Computed values

[harmonic transition-state theory on RPBE//rev-vdW-DF2] the reaction Ru(acac)3* → Ru(CH3C(O)CHC(CH2)O)(acac)2* + H* on Ru(0001) precovered with 12.6 Si per nm², 1.59 nm² cell, acac: acetylacetonate (remark: the surface itself rearranges; an adsorbed state may be short-lived; the layer has a lower arrangement that the search missed; the barrier may be far too high, as the path may not begin at the reactant's lowest pose; the layer rearranges into a lower form than its reference; the search may have missed a lower arrangement of the layer; only an estimate, as no saddle converged; may be too fast, as any rise to the separated fragments isn't counted; the reactant is unbound in this method, so this means little): log10 of the forward rate constant in s⁻¹ (200 °C) = -3.2, log10 of the forward rate constant in s⁻¹ (300 °C) = -0.7, log10 of the forward rate constant in s⁻¹ (400 °C) = 1.0
[DD-PBE0 on HSE06 geometries] ZnGaInO4 in P2/m, #10, nearest-neighbor Zn_{Ga}–Zn_{Ga} pair, Ga and Zn ordered in rows, charge 0, spin 1, about C2h symmetry, nucleus: Zn with 4 O at 1.93 to 2.01 Å, part of the defect, 2.01 Å from the atom with the most spin, mean of 2 alike (remark: the sign means little, as η is near 1): quadrupole coupling eQVzz/h of ⁶⁷Zn = 15.3 MHz
[r2SCAN+rVV10 with PBEsol's Born charges and ε∞] perovskite-type CaTiO3 in which magnesium replaces 1 of the titanium atoms and lanthanum replaces 2 of the calcium atoms in 8 formula units, minimum-energy configuration among those sampled, fully optimized, P1 symmetry, a ≤ b ≤ c in pseudocubic notation, monodomain, clamped-cell response at 0 K (remark: this method missed its lab check; the perovskite cell's tilts and polarity may come from its cation order; functionals disagree on how polar it is; the cell is polar, so this may be a frozen ferroelectric's response; r2SCAN+rVV10 overestimates undoped CaTiO3's permittivity): permittivity between fields of ±1 MV/cm (along a) = 123, polarization induced by 1 MV/cm (along a, in the stiffer sense) = 10.21 μC/cm², energy density stored at 1 MV/cm (along a, in the stiffer sense) = 4.47 J/cm³, polarization induced by 1 MV/cm (along a, in the softer sense) = 11.43 μC/cm², energy density stored at 1 MV/cm (along a, in the softer sense) = 4.82 J/cm³
[r2SCAN+rVV10] bare W(110) slab, reaction HfCp(NMe2)3 → C11H22HfN3* + H* (by C-H scission; HfCp(NMe2)3 = (cyclopentadienyl)tris(dimethylamido)hafnium) at a full inhibitor layer of butanoic acid (bound by nPrCOOH → C4H7O* + O* + ½ H2; 4.0 per nm²), 1.48 nm² supercell: Bader charge of the reacting W atom at the transition state = 0.78 e, Bader charge of the reacting C atom at the transition state = 0.57 e, Bader charge of the reacting H atom at the transition state = -0.28 e
[r2SCAN ΔSCF on r2SCAN+rVV10 geometries] Si-terminated bare CoSi2(111) surface (outermost trilayer Si-Co-Si), O atom (in CO; bonded to C) of reacted Mo(CO)6 (split into C5MoO5 (on Co and Si) and CO (on Co)), coverage 0.91 × 10¹⁴ cm⁻² (remark: not checked against measurements; other products may be lower): core-level O 1s binding-energy shift (relative to O bonded to C in gaseous hexacarbonylmolybdenum, after adding the adsorbate-free surface's work function) = -2.56 eV, initial-state part of the O 1s shift (relative to O bonded to C in gaseous hexacarbonylmolybdenum, after adding the adsorbate-free surface's work function) = -0.20 eV, final-state (screening) part of the O 1s shift (relative to O bonded to C in gaseous hexacarbonylmolybdenum, after adding the adsorbate-free surface's work function) = -2.36 eV
[optB88-vdW//rev-vdW-DF2] Al(CH3)Cl2 on the mixed aluminum/rhodium-terminated RhAl (110) surface (remark: the same calculation in rev-vdW-DF2 missed its lab check; some starts fell apart, so it may be short-lived): adsorption energy (negative if bound) = -1.80 eV, formation energy (against Al(s), CH4(g), HCl(g) and H2(g)) = -3.58 eV
[RPBE//rev-vdW-DF2] Mo(N(CH3)2)3 adsorbed on Si-terminated hexagonal MoSi2(10-11) (remark: the same calculation in rev-vdW-DF2 missed its lab check): formation energy (against Mo(s), CH4(g), NH3(g) and H2(g)) = 7.71 eV
[r2SCAN+rVV10] amorphous Si4O5N2, reaction Si-N + NH3 → Si-NH2 + H-N of one molecule with one Si-N bond, at one 1.81 Å bond picked for a low transition state, with the attacked Si bonded to 2 O and 2 N, and the leaving N to 3 Si at angles of 86° and 150° to the bond, at the transition state (remark: a learned potential made the glass): imaginary wavenumber with the rest of the glass held still = 192 cm-1, distance from the attacked Si to the leaving N = 2.90 Å, distance from the attacked Si to the molecule's N = 1.84 Å, distance from the molecule's N to the transferred H = 1.08 Å, distance from the leaving N to the transferred H = 1.59 Å
[r2SCAN+rVV10] pseudomorphic Pd on clean cubic TaN(100) (remark: this method missed its lab check on wetting; depends on the slab's thickness, as the crystal is unstable; includes a change of the substrate itself; a soft, vacancy-free slab, unlike the real crystal; the slab's layers can slide, which moves energies by 0.2 eV): binding energy per atom of the first monolayer against free atoms (positive if bound) = 4.28 eV
[PBE0-D3(BJ) on r2SCAN+rVV10 geometries] amorphous-phase Si3N4, one Kr atom, at the diffusion-path bottleneck for a single cell, surrounding ring of 5 Si and 5 N, nearest atom of the undisturbed glass 1.68 Å from the centre, closest gas–glass pair Kr–Si at 2.39 Å (remark: not checked against measurements; a learned potential made the glass; bonds of the glass change; a lower path may be missing): barrier to permeation (highest point of the easiest path through the glass, relative to the free gas) = 8.31 eV, barrier to diffusion (highest point of the easiest path through the glass, relative to the lowest site) = 6.84 eV
[r2SCAN+rVV10] aminated monoclinic HfO2(001), with 3.8 bridging NH2 and 3.8 bridging OH per nm², 1.06 nm² cell (remark: the slab has a lower form): highest occupied level of the slab (relative to vacuum) = -6.02 eV, lowest unoccupied level of the slab (relative to vacuum) = -1.75 eV
[r2SCAN+SOC + Boltzmann transport with a constant mean free path] IrYSi3 in I4mm, #107, at the r2SCAN equilibrium geometry (remark: not checked against measurements): transverse orbital magnetoresistance Δρ/ρ (averaged over three axes, with field times mean free path at 100 T nm) = 0.77 %, transverse orbital magnetoresistance Δρ/ρ (averaged over three axes, with field times mean free path at 1000 T nm) = 28 %, longitudinal orbital magnetoresistance Δρ/ρ (averaged over three axes, with field times mean free path at 100 T nm) = 0.33 %, longitudinal orbital magnetoresistance Δρ/ρ (averaged over three axes, with field times mean free path at 1000 T nm) = 11 %
[optB88-vdW//rev-vdW-DF2] elementary step TaF* + H* → Ta* + HF* on TaSi2(10-12) with Si termination (remark: this method puts whole depositions too far uphill): reaction energy (each species adsorbed separately) = 2.69 eV
[optB88-vdW//rev-vdW-DF2] atomic H adsorbed on Al-terminated θ-CuAl2(001) precovered with 10.9 N per nm², surface cell area 1.46 nm² (remark: the same calculation in rev-vdW-DF2 missed its lab check on clean surfaces; the surface itself rearranges; may include a further rebuilding of the surface): formation energy (against H2(g)) = 0.13 eV, change in adsorption energy from the clean surface (positive if weaker) = 0.27 eV
[RPBE] Pd at the Σ3 (111)[1-10] symmetric tilt grain boundary in fcc Cu, one solute atom per 0.66 nm² (remark: only its sign in r2SCAN was checked against measurements): Rice-Wang change in the work of separation per solute atom (negative if embrittling) (solute at its most stable site on either fracture surface) = -0.14 eV
[ωB97M-V//ωB97X-D3(BJ)] gaseous BBr3, name: boron tribromide (remark: not checked against measurements): vertical electron affinity = 0.26 eV, adiabatic electron affinity = 0.79 eV, anion vertical detachment energy = 1.84 eV
[rev-vdW-DF2] clean (100) face of silicon with p(2×2)-ordered buckled dimers, band of the Hf-Cl stretch of Cl bonded to Hf (the higher in wavenumber of 2 such; one mode per cell) at the reacting site after the step HfCl4 → HfCl3* + Cl*, cell area 1.2 nm² (remark: the product may have lower forms): harmonic wavenumber = 383 cm-1
[rev-vdW-DF2] elementary step MoOF4* → MoF4* + O* on O-covered Mo(110) with 8.0 preadsorbed O atoms per nm², surface cell area 1.12 nm² (remark: this method puts whole depositions too far uphill; the layer rearranges into a higher form than its reference, and a lower one may exist): reaction energy (each species adsorbed separately) = -0.68 eV
[r2SCAN] In2O3 with an amorphous structure, In atom (bonded to 5 O; 3.33 Å from the defect) at interstitial H (charge -1; as H on metal; nearest metals In at 1.8 Å, In at 1.9 Å, In at 3.2 Å, In at 3.3 Å and In at 3.4 Å) (remark: not checked against measurements; a learned potential made the glass; usually not the lowest form at this charge; includes a lasting rearrangement of the glass; without the cell's charged background, about 0.2 eV higher per unit of positive charge; with the core hole its sign may differ): initial-state In 1s binding-energy shift (relative to its element's mean in the defect-free film) = -0.05 eV, initial-state In 1s binding-energy shift (relative to the same atom without the defect) = 0.15 eV
[HSE06 ΔSCF on r2SCAN+rVV10 geometries] SiO2(101) (α-cristobalite, 4.9 NH2 nm⁻²), surface Si atom (bonded to 4 O; 2.4 Å below the surface's top heavy atom; one of 4 alike) (remark: its lab check passed, but had no case like this; one of several forms of this termination; the surface is metastable, as it has a lower form): core-level Si 2p3/2 binding energy (from the vacuum level, calibrated to one measured line) = 107.13 eV, core-level Si 2p3/2 binding-energy shift (relative to the substrate's own line) = 0.09 eV
[PBE0-D3(BJ)/SMD//B3LYP-D4] aqueous cleavage of the Si-Si bond of SiH3-SiH3 (a cluster model of silicon) by water, neat H₂O, direct path not via an adduct, 3 added explicit H₂O (remark: this method missed its lab check; the change with temperature is unreliable): log10 of the Eyring rate per bond in s⁻¹ (80 °C, in pure water) = -7.1, log10 of the Eyring rate per bond in s⁻¹ (160 °C, in pure water) = -4.7
[PBE0-D3(BJ)//ωB97X-D3(BJ)] gas-phase negative ion formation via e⁻ + ScCl3(NH3) → ScCl2(NH3) + Cl⁻ (remark: not checked against measurements): thermochemical threshold energy at 0 K = 1.71 eV
[transition-state theory on rev-vdW-DF2//r2SCAN+rVV10] amorphous Al2O3 with 7.2 OH per nm², bis(ethylcyclopentadienyl)ruthenium adsorbed on a full inhibitor layer of ethanol (bound by EtOH + OH* → C2H5O* + H2O; 5.4 per nm²), less one molecule per cell,, 1.11 nm² cell (remark: not checked against measurements; one patch of a glass that a learned potential made; the slab has a lower form; with estimated vibrations): Arrhenius activation energy of molecular desorption (250 °C) = 0.68 eV, log10 of the rate constant of molecular desorption in s⁻¹ (150 °C) = 10.2, log10 of the rate constant of molecular desorption in s⁻¹ (250 °C) = 11.7, log10 of the rate constant of molecular desorption in s⁻¹ (350 °C) = 12.8
[rev-vdW-DF2] single Ta adatom on 4H-SiC(0001), with one H on each top Si atom, any adsorbate–surface reaction included (remark: the same calculation in r2SCAN+rVV10 missed its lab check; it reacts with the surface, and a lower structure may well be missing): binding energy against the free atom (positive if bound) = 3.75 eV